Computed values

formula & case & functional & remark & displacement of Cu from the lattice site [Å] \\
\hline
cubic boron nitride & Cu on the B site, q = -1, spin S = 1/2 & DFT (r2SCAN) & rough, as its electronic state depends on the k-points & 0.00 \\